First-principles data

## tetragonal RbCl₂F (P4/mmm), (110) slab, 16.8 Å film
r²SCAN results
surface energy: 0.1 J m-2

## monoclinic strontium scandium copper telluride SrScCuTe₃ (P2₁/m), (010) slab, 8.4 Å film
r²SCAN+rVV10 results
surface energy: 0.7 J m-2

## orthorhombic hafnium gallium nitride Hf₃GaN (Cmcm), (110) slab, 6.4 Å film
PET-OMAD-S (machine-learned potential) results
surface energy: 2.1 J m-2

## monoclinic Sb₂Se₃ (P2₁/m), (010) slab, 8.0 Å film
r²SCAN results
surface energy: 0.1 J m-2

## monoclinic indium aluminum telluride InAlTe₃ (P2₁/c), (010) slab, 16.2 Å film
GGA-PBEsol results
surface energy: 0.2 J m-2

## orthorhombic ordered PbSe₀.₇₅Te₀.₂₅ (Imm2), (100) slab, 6.2 Å film
r²SCAN results
surface energy: 0.1 J m-2

## monoclinic hafnium vanadium oxide HfVO₄ (P2₁/c), (001) slab, 14.6 Å film
r²SCAN results
surface energy: 1.0 J m-2

## tetragonal Sc-Pt-Zn compound ScPt₂Zn (I4̄m2), (100) slab, 7.6 Å film
HSE results
remark: doubtful: it includes the strain energy of another functional's geometry
surface energy: 1.8 J m-2

## monoclinic sodium copper fluoride Na₂CuF₄ (P2₁/c), (010) slab, 4.6 Å film
DFT-LDA results
remark: doubtful: it includes the strain energy of another functional's geometry
surface energy: 0.6 J m-2

## tetragonal Ti-Ta-Sn compound TiTaSn (I4/mmm), (001) slab, 14.6 Å film
HSE results
remark: doubtful: it includes the strain energy of another functional's geometry
surface energy: 1.0 J m-2

## Ti2TaCu6 (P6/mmm), (11-20) surface, 10.9 Å film
EAM (force field) results
surface energy: 1.7 J m-2

## trigonal Ta-W-Mo compound TaW₄Mo (P3̄m1), (112̄0) slab, 11.2 Å film
EAM (force field) results
surface energy: 2.4 J m-2

## LiMnF4 (P21/c), (001) surface, 13.1 Å film
r²SCAN+rVV10 results
remark: doubtful: it includes the strain energy of another functional's geometry
surface energy: 0.5 J m-2

## hexagonal Zr-Pt-Ni-Zn compound Zr₃PtNi₂Zn₃ (P6̄2m), (101̄0) slab, 12.0 Å film
HISS results
remark: doubtful: it includes the strain energy of another functional's geometry
surface energy: 2.2 J m-2

## tetragonal ordered NaBr₀.₂I₀.₈ (I4/mmm), (100) slab, 9.0 Å film
GGA-PBEsol results
surface energy: 0.2 J m-2

## layered perovskite RuSr₂O₄, (001) slab, 19.0 Å film
vdW-DF-cx results
remark: doubtful: it includes the strain energy of another functional's geometry
surface energy: 0.9 J m-2